(001) Te2Br2Cl2 surface [P1, no. 1] by r2SCAN+rVV10 → surface energy σ 0.11 J m-2
Ca2Ge [Pnma], (100) surface by r2SCAN → surface energy σ 0.74 J m-2
thorium silicide (Th3Si2) [P4/mbm, no. 127], (201) facet by r2SCAN → surface energy σ 1.31 J m-2
Mn-Co-Al compound MnCo6Al5 [Cmmm, no. 65], (131) facet by r2SCAN → surface energy σ 2.49 J m-2
Lu-Fe-Sn compound LuFe6Sn6 [P6/mmm, no. 191], (10-10) facet by r2SCAN → surface energy σ 1.06 J m-2
Ba-Au-Bi compound Ba2AuBi [Fm-3m, no. 225], (321) facet by r2SCAN → surface energy σ 0.50 J m-2
barium silver indium oxide (Ba2AgInO4) [P4/mmm, no. 123], (110) facet by r2SCAN (remark: may be polar) → surface energy σ 1.23 J m-2
(010) Si2Se surface [Cmcm, no. 63] by r2SCAN → surface energy σ 0.04 J m-2
calcium gallium nitride (Ca3GaN) [Pm-3m, no. 221], (100) facet by r2SCAN → surface energy σ 0.69 J m-2
magnesium tungsten nitride (Mg3WN4) [Pmn21, no. 31], (120) facet by r2SCAN → surface energy σ 1.34 J m-2
Na4Fe3AlO8 [P1], (001) surface by r2SCAN → surface energy σ 1.21 J m-2
Ta-Mn-Ir compound TaMnIr2 [P4/mmm, no. 123], (212) facet by r2SCAN → surface energy σ 2.50 J m-2
Hf-Mn-Sn compound HfMn6Sn6 [P6/mmm, no. 191], (20-21) facet by r2SCAN → surface energy σ 1.00 J m-2
Rb-Hg-Bi compound Rb3Hg4Bi2 [C2/m, no. 12], (20-1) facet by r2SCAN+rVV10 → surface energy σ 0.48 J m-2
Hf-Co compound Hf5Co [Cmcm, no. 63], (113) facet, non-spin-polarized by r2SCAN → surface energy σ 2.06 J m-2
(0001) K2BaMnV2O8 surface [P-3m1, no. 164] by r2SCAN → surface energy σ 0.70 J m-2